Simulation summary

Task: estimate the r2SCAN+rVV10 result for the polar Pca2₁ phase of Hf₀.₅Zr₀.₅O₂ with 6.25 cat.% Sr and compensating vacancies on 3.12% of O sites (stress-free, one quasi-random Hf15Zr15Sr2O62 cell, uniform polarization reversal with the polar and spacer layers swapping roles) (remark: this method missed its lab check; real films switch at far lower fields).
Answer: homogeneous-switching coercive field from the path's steepest slope, forward 6.3 MV/cm and intrinsic coercive field from the maximum slope of the switching path, backward 1.5 MV/cm

Q: What does DFT-LDA give for an anatase TiO₂ supercell of 8 formula units with 2 In and 1 Mo substituting for Ti (lowest arrangement found, stress-free, space group P1, the ideal anatase cell's axes a ≤ b, single domain at 0 K and fixed strain) (remark: the same calculation in r2SCAN+rVV10 missed its lab check; the cell is polar, so this may be a frozen ferroelectric's response)?
A: The average total (electronic + ionic) dielectric constant is 47.9, the ε_a(0) is 70.9, the zero-frequency dielectric constant for E ∥ b is 53.1 and the c-axis static dielectric constant is 19.8.

Q: What does HSE06 ΔSCF on r2SCAN+rVV10 geometries give for a surface N atom (bonded to 2 Si, and to Hf of the adsorbate; 1.4 Å below the adsorbate-free surface's top heavy atom) beside the adsorbed product of the step Hf-N-H* + SiH2I2 → Hf-N-SiH2I* + HI (earlier: HfCl4 binds at N-H and loses Cl as HCl, then NH3 replaces the grafted group's Cl with NH2, releasing HCl (three times)) on β-Si₃N₄(0001) surface with 6.0 NH₂ and 6.0 NH groups per nm² (coverage 0.67 per nm²) (remark: its lab check passed, but had no case like this; the product may have lower forms)?
A: The N 1s core-level binding energy (CLBE, from the surface's pre-adsorption vacuum level, aligned to one measured peak) is 399.63 eV and the N 1s CLS relative to the substrate component is -0.81 eV.

Q: What does r2SCAN+rVV10 give for a free-standing (100) film of 12 cation layers cut from tetragonal (P42/nmc) HfO2 (indexed on a 3.6 × 3.6 × 5.2 Å cell, bare) (remark: not checked against measurements; it may have no barrier to the lower form; only metastable)?
A: The effective coordination number in cation layer 1, counted from the surface with the higher vacuum level is 5.7, the effective coordination number in cation layer 2, counted from the surface with the higher vacuum level is 6.3, the effective coordination number in cation layer 3, counted from the surface with the higher vacuum level is 7.1, the effective coordination number in cation layer 4, counted from the surface with the higher vacuum level is 6.7, the effective coordination number in cation layer 5, counted from the surface with the higher vacuum level is 6.9 and the effective coordination number in cation layer 6, counted from the surface with the higher vacuum level is 6.7.